| crystal | space group | theory | result | observed |
|---|---|---|---|---|
| rhombohedral BiMg2MnO6 | #146 | r²SCAN+U | calculated minimum direct band gap 1.38 eV; calculated band gap with SOC 0.09 eV | - |
| orthorhombic La5YGa6 | #65 | r2SCAN | interband ε2 at 0.5 eV 11; interband ε2 at 0.75 eV 27; interband ε2 at 1 eV 44; interband ε2 at 1.25 eV 50; interband ε2 at 1.5 eV 40; interband ε2 at 2 eV 24 | - |
| La2Ir3PdSn4 | P-4m2 | r2SCAN | optical reflectivity R at 450 nm 41 %; optical reflectivity R at 550 nm 45 %; optical reflectivity R at 633 nm 48 %; optical reflectivity R at 650 nm 49 % | - |
| orthorhombic Ba2FePaS5 | #36 | r²SCAN+rVV10 | band center ε_5f − E_VBM of occupied Pa states -1.87 eV; 3p orbital population per S atom (occupied states) 4.9; band center ε_3p − E_VBM of occupied S states -3.22 eV | - |
| Cu2GeSe2S | Cmc21 | r2SCAN | ∂Eg/∂p 43.9 meV/GPa; calculated volumetric deformation potential of the energy gap -3.12 eV; calculated volume deformation potential of the minimum direct band gap -3.12 eV; modulus of hydrostatic compression 71.0 GPa | - |
| PdAlO2 | P63/mmc | r2SCAN | shear modulus 104 GPa; E 268 GPa; Poisson's ratio ν 0.28; crystal density 6.63 g/cm³; modulus of hydrostatic compression 202 GPa; universal elastic anisotropy index 1.9 | - |
| monoclinic La6Bi2Te3Se | #12 | HSE06 | calculated E_gap 0.00 eV | - |
| orthorhombic NaSnBr3 | #36 | r²SCAN+rVV10 shifted to the HSE06 gap | energy at which direct absorption first reaches 1 per micrometre 3.19 eV; calculated optical absorption onset relative to Eg 0.18 eV; energy at which direct absorption first reaches 10 per micrometre 3.65 eV; direct absorption coefficient at 589 nm 0.00 per μm; theoretical maximum power conversion efficiency of a 0.5 μm thick solar cell from direct absorption 2.7 % | - |
| Sc3Co2Zn9 | Immm | r2SCAN | mean Sc Bader volume 11.8 Å³; mean Co Bader volume 14.7 Å³; mean Zn Bader volume 16.7 Å³ | - |
| C10H18N2O7Zn | P-1 | r²SCAN+rVV10 | average volume per atom 8.7 Å3/atom | - |
| BaSr4Pt | C2/c | r2SCAN | elastic stiffness C11 19.3 GPa; elastic stiffness C12 3.6 GPa; elastic stiffness C13 12.0 GPa; elastic stiffness C22 24.7 GPa; elastic stiffness C23 10.5 GPa; elastic stiffness C33 24.7 GPa | - |
| tetragonal Rb3Cu2Br2Cl5 | #139 | r²SCAN+U+rVV10 | average partial charge on rubidium by Bader partitioning 0.86 e; average partial charge on copper by Bader partitioning 0.93 e; average partial charge on bromine by Bader partitioning -0.63 e; average partial charge on chlorine by Bader partitioning -0.63 e | - |
| triclinic Ni4Pt5 | #1 | r2SCAN | average partial charge on nickel by Bader partitioning 0.37 e; average partial charge on platinum by Bader partitioning -0.30 e | - |
| beta-CuI | #164 | r²SCAN+rVV10 | DOS effective mass md* of the conduction band 0.25 mₑ; Nc at 300 K 3.1e+18 cm⁻³; splitting between the lowest and second-lowest conduction bands 1.33 eV; mh* 2.2 mₑ; hole density-of-states effective mass 3.9 mₑ; hole effective density of states (Nv) at 300 K 1.9e+20 cm⁻³ | CuI (γ, F-43m): hole mass 1.4 m_e |
| tetragonal LaTaS4 | #141 | r²SCAN+rVV10 | shear modulus 15.8 GPa; E 43.3 GPa; Poisson's ratio ν 0.37; crystal density 4.42 g/cm³; modulus of hydrostatic compression 55.0 GPa; universal elastic anisotropy index 8.5 | - |
| tetragonal SrPt2Al2 | #139 | r2SCAN | interband ε2 at 3 eV 4.9; interband ε2 at 5 eV 3.9 | - |
| Cs2CeAg2Te4 | C2/m | r²SCAN+rVV10 | DOS effective mass md* of the conduction band 24 mₑ; Nc at 300 K 2.9e+21 cm⁻³; splitting between the lowest and second-lowest conduction bands 0.01 eV; mh* 1.1 mₑ; hole density-of-states effective mass 3.2 mₑ; hole effective density of states (Nv) at 300 K 1.4e+20 cm⁻³ | - |
| BaAu2BiP | P21/m | r²SCAN+rVV10 | Au–P nearest-neighbor distance 2.38 angstrom; Au–Bi nearest-neighbor distance 2.80 angstrom; Ba–P nearest-neighbor distance 3.22 angstrom | - |
| monoclinic Mg8Ni2Ir | #12 | r2SCAN | 3d orbital population per Ni atom (occupied states) 9.2; centroid of the occupied Ni 3d PDOS (EF = 0) -1.52 eV; 5d orbital population per Ir atom (occupied states) 8.8; centroid of the occupied Ir 5d PDOS (EF = 0) -2.22 eV | - |
| Ag2AsPSe4 | P1 | r²SCAN+rVV10 | DOS effective mass md* of the conduction band 1.1 mₑ; Nc at 300 K 2.8e+19 cm⁻³; splitting between the lowest and second-lowest conduction bands 0.27 eV; mh* 1.1 mₑ; hole density-of-states effective mass 2.6 mₑ; hole effective density of states (Nv) at 300 K 1.1e+20 cm⁻³ | - |
| monoclinic Pd6Au2Zn | #12 | r2SCAN | elastic stiffness C11 234 GPa; elastic stiffness C12 154 GPa; elastic stiffness C13 128 GPa; elastic stiffness C22 206 GPa; elastic stiffness C23 156 GPa; elastic stiffness C33 231 GPa | - |
| rhombohedral SrNi2In | #166 | r2SCAN | strontium 4d density of states at the Fermi energy per eV per strontium atom 0.31; nickel 3d density of states at the Fermi energy per eV per nickel atom 0.71; indium 5s density of states at the Fermi energy per eV per indium atom 0.034; indium 5p density of states at the Fermi energy per eV per indium atom 0.60 | - |
| hexagonal LaNiSbH2 | #194 | r2SCAN | average volume per atom 14.7 Å3/atom | - |
| CeMoBO6 | P21/c | HSE06 | calculated E_gap 3.05 eV | - |
| Ti2Zn5Si | Pbam | r2SCAN | interband ε2 at 0.5 eV 47; interband ε2 at 0.75 eV 39; interband ε2 at 1 eV 31; interband ε2 at 1.25 eV 19; interband ε2 at 1.5 eV 19; interband ε2 at 2 eV 19 | - |
| monoclinic Li(O2)4 | #10 | r²SCAN+rVV10 | average volume per atom 11.6 Å3/atom | - |
| monoclinic Cs2LiCl3 | #15 | r²SCAN+rVV10 shifted to the HSE06 gap | energy at which direct absorption first reaches 1 per micrometre 6.57 eV; calculated optical absorption onset relative to Eg 0.11 eV; energy at which direct absorption first reaches 10 per micrometre 7.28 eV; direct absorption coefficient at 589 nm 0.00 per μm; theoretical maximum power conversion efficiency of a 0.5 μm thick solar cell from direct absorption 0.0 % | - |
| monoclinic K2Mg2SeS2 | #12 | r²SCAN+rVV10 | magnitude of CQ(Mg) 3.44 MHz; highest ν_NQR(Mg) 0.963 MHz; Se-site Vzz 12.5 ×10²¹ V/m²; Se quadrupolar asymmetry parameter ηQ 0.81; S-site Vzz -1.65 ×10²¹ V/m²; S quadrupolar asymmetry parameter ηQ 0.82 | - |
| Li2NpZr2S6 | C2/m | r2SCAN | Li–S nearest-neighbor distance 2.58 angstrom; Zr–S nearest-neighbor distance 2.59 angstrom; Np–S nearest-neighbor distance 2.75 angstrom | - |
| tetragonal WPd2Pt | #99 | r2SCAN | 5d orbital population per W atom (occupied states) 4.8; centroid of the occupied W 5d PDOS (EF = 0) -3.26 eV; 4d orbital population per Pd atom (occupied states) 9.2; centroid of the occupied Pd 4d PDOS (EF = 0) -2.95 eV; 5d orbital population per Pt atom (occupied states) 8.9; centroid of the occupied Pt 5d PDOS (EF = 0) -3.99 eV | - |
| InHfSbO6 | P-31c | r2SCAN | in-plane (ab) electron effective mass 0.32 mₑ; me* along c 0.37 mₑ | - |
| monoclinic Cs2Tl3OsO6 | #12 | r2SCAN | 5p orbital population per Cs atom (occupied states) 5.9; centroid of the occupied Cs 5p PDOS (EF = 0) -8.88 eV; 6s orbital population per Tl atom (occupied states) 1.7; centroid of the occupied Tl 6s PDOS (EF = 0) -5.04 eV; 6p orbital population per Tl atom (occupied states) 0.7; centroid of the occupied Tl 6p PDOS (EF = 0) -4.02 eV | - |